According to RPBE, a substitutional As atom paired with an interstitial F atom in Ge (germanium) (C_3v configuration in the 0 charge state, lattice constants fixed at measured values) (remark: the cell may be too small) has a d_min(F–Ge) at the defect (64-atom host supercell, 1 k-point) of 2.078 angstrom.